Compound & Space group & System & Theory & Result \\
\hline
TaCoRe & P3m1 & - & MACE-MPA-0 (machine-learned potential) & shear modulus (Hill average) 58.41 GPa; Young's modulus (Hill average) 162.4 GPa; elastic constant C11 355.2 GPa; elastic constant C12 200.5 GPa; elastic constant C13 173.9 GPa; elastic constant C33 405.3 GPa \\
CaPbF$_{4}$ & R$\bar{3}$m & (0001) biaxial strain, ε = +1% & GGA-PBEsol & volume 15 Å³ per atom \\